At the LDA on PBEsol geometries level, Ge randomly substituted for Si in TiSi$_{2}$ [Fddd] (c = 2.9/100 per lattice site, or 4% relative to Si sites only) shows an electronic density of states at the Fermi energy, N(E$_{F}$) of 0.39 states/(eV atom). At the PBEsol + non-self-consistent spin-orbit coupling on rescaled r2SCAN geometries level, a free-standing 0.59 nm diameter [001] nanowire of Mo2N [I41/amd] (18 atoms per repeat, as Mo12N6) shows a N(E$_{F}$) (with broadening, E$_{F}$ within the gap) of 0.0879 states/(eV atom). At the RPBE on rescaled r2SCAN geometries level, an unsupported nanowire of diameter 0.44 nm with its axis along [111], made of ZrN [Fm$\bar{3}$m] (wire stoichiometry Zr$_{5}$N$_{5}$, 10 atoms in the 1D unit cell) shows a N(E$_{F}$) (with broadening, E$_{F}$ within the gap) of 0.0047 states/(eV atom). At the r2SCAN on PBEsol geometries level, randomly placed Si atoms on Ni sites in NiSi [Pnma] (6.2 per 100 lattice sites, or 12% of the Ni sites) (remark: a cell changed shape, which a film might not allow) shows an electronic density of states at the Fermi energy, N(E$_{F}$) of 0.32 states/(eV atom). According to RPBE on rescaled r2SCAN geometries, a freestanding 3-nm-thick (111)-oriented thin film of Mo [Im$\bar{3}$m] (33-atomic-layer-thick film) has an electronic density of states at the Fermi energy, N(E$_{F}$) of 0.726 states/(eV atom). At the LDA on PBEsol geometries level, randomly distributed C interstitials in RuAl [Pm$\bar{3}$m] (N$_{defects}$/N$_{sites}$ = 2.8/100) shows an electronic density of states at the Fermi energy, N(E$_{F}$) of 0.70 states/(eV atom). At the PBEsol + non-self-consistent spin-orbit coupling on rescaled r2SCAN geometries level, a freestanding 1.15-nm-thick (111)-oriented thin film of Ta [Im$\bar{3}$m] (12-atomic-layer-thick film) (remark: functionals differ widely on its moments) shows an electronic density of states at the Fermi energy, N(E$_{F}$) of 1.49 states/(eV atom). At the r2SCAN on PBEsol geometries level, Al randomly substituted for Ni in Ni$_{2}$Al$_{3}$ [P$\bar{3}$m1] (c = 3.0/100 per lattice site, or 8% relative to Ni sites only) shows an electronic density of states at the Fermi energy, N(E$_{F}$) of 0.23 states/(eV atom). At the PBEsol level, Si randomly substituted for W in WSi$_{2}$ [I4/mmm] (c = 5.8/100 per lattice site, or 17% relative to W sites only) shows an electronic density of states at the Fermi energy, N(E$_{F}$) of 0.24 states/(eV atom). At the PBEsol level, a freestanding 4.07-nm-thick (111)-oriented thin film of Pt [Fm$\bar{3}$m] (18-atomic-layer-thick film) shows an electronic density of states at the Fermi energy, N(E$_{F}$) of 2.08 states/(eV atom). According to r2SCAN on rescaled PBEsol geometries, an unsupported nanowire of diameter 0.87 nm with its axis along [2$\bar{1}$$\bar{1}$0], made of Co [P6$_{3}$/mmc] (14 atoms/cell) has an electronic density of states at the Fermi energy, N(E$_{F}$) of 0.828 states/(eV atom). According to PBEsol on rescaled r2SCAN geometries, a freestanding 0.49-nm-thick (100)-oriented thin film of PtAl [P2$_{1}$3] (4-atomic-layer slab, Al/Pt termination on both sides, each cut 0.92 Å above the adjacent Al/Pt layer) has an electronic density of states at the Fermi energy, N(E$_{F}$) of 0.364 states/(eV atom). According to PBEsol on rescaled r2SCAN geometries, a freestanding 1.28-nm-thick (0001)-oriented thin film of WC [P$\bar{6}$m2] (9-layer slab, W-terminated on both sides) has an electronic density of states at the Fermi energy, N(E$_{F}$) of 0.195 states/(eV atom). At the PBEsol on rescaled r2SCAN geometries level, a free-standing 0.25 nm thick (110) film of Cu [Fm-3m] (2 atomic layers) shows an electronic density of states at the Fermi energy, N(E$_{F}$) of 0.389 states/(eV atom). At the PBEsol on rescaled r2SCAN geometries level, an unsupported nanowire of diameter 0.61 nm with its axis along [2$\bar{1}$$\bar{1}$0], made of TaN [P$\bar{6}$m2] (wire stoichiometry Ta$_{4}$N$_{4}$, 8 atoms in the 1D unit cell) shows an electronic density of states at the Fermi energy, N(E$_{F}$) of 0.438 states/(eV atom). According to PBEsol, randomly distributed Si vacancies in CoSi [P2$_{1}$3] (12.0 per 100 lattice sites, i.e. 24% of the Si sublattice, ferromagnetic initialization) has an electronic density of states at the Fermi energy, N(E$_{F}$) of 0.79 states/(eV atom). At the r2SCAN on PBEsol geometries level, randomly placed Ni atoms on Al sites in NiAl [Pm-3m] (11.8 per 100 lattice sites, or 24% of the Al sites) (remark: a cell changed shape, which a film might not allow) shows an electronic density of states at the Fermi energy, N(E$_{F}$) of 0.60 states/(eV atom). At the PBEsol level, Al randomly substituted for Sc in Al$_{3}$Sc [Pm$\bar{3}$m] (c = 2.9/100 per lattice site, or 12% relative to Sc sites only) shows an electronic density of states at the Fermi energy, N(E$_{F}$) of 0.38 states/(eV atom). According to r2SCAN on PBEsol geometries, randomly placed interstitial N atoms in Ti [P63/mmc] (12.0 per 100 lattice sites) has an electronic density of states at the Fermi energy, N(E$_{F}$) of 0.66 states/(eV atom). According to PBEsol on rescaled r2SCAN geometries, an unsupported nanowire of diameter 0.81 nm with its axis along [100], made of NbAs [I4$_{1}$md] (wire stoichiometry Nb$_{5}$As$_{5}$, 10 atoms in the 1D unit cell) has an electronic density of states at the Fermi energy, N(E$_{F}$) of 0.250 states/(eV atom). At the PBEsol + non-self-consistent spin-orbit coupling on rescaled r2SCAN geometries level, an unsupported nanowire of diameter 1.23 nm with its axis along [100], made of Ir [Fm$\bar{3}$m] (32 atoms/cell) shows an electronic density of states at the Fermi energy, N(E$_{F}$) of 1.39 states/(eV atom). According to PBEsol on rescaled r2SCAN geometries, a free-standing 0.57 nm thick (110) film of CuAl2 [I4/mcm] (5 atomic layers, both faces Al-terminated and cut 1.35 Å above the next Al layer, with 4.9 F atoms/nm² adsorbed in an ordered layer on the top face) has a density of states at the Fermi energy per conductor atom of 0.431 states/(eV atom). At the RPBE on rescaled r2SCAN geometries level, an unsupported nanowire of diameter 0.47 nm with its axis along [110], made of NiSi$_{2}$ [Fm$\bar{3}$m] (wire stoichiometry Ni$_{2}$Si$_{3}$, 5 atoms in the 1D unit cell) (remark: its moments gain little, and may vanish with more k-points) shows an electronic density of states at the Fermi energy, N(E$_{F}$) of 0.760 states/(eV atom). At the PBEsol on rescaled r2SCAN geometries level, a freestanding 1.24-nm-thick (100)-oriented thin film of Au [Fm$\bar{3}$m] (6-atomic-layer-thick film) shows an electronic density of states at the Fermi energy, N(E$_{F}$) of 0.293 states/(eV atom).